Q: What does GGA-PBEsol give for CoTaMo4 in Cmmm?
A: The magnetization M is 0.30 μ_B/atom.

Task: estimate the WC result for LuVBiO in Pmma.
Answer: magnetization M 0.00 μ_B/atom